DFT results

[r2SCAN+rVV10] BCl3 adsorbed on GaAs(100)-(2×2), ending in As-S pairs, coverage 0.78 per nm², intact: shortest bond from adsorbate B to surface As = 2.12 Å, largest B-Cl bond length change, adsorbed minus free molecule = 0.146 Å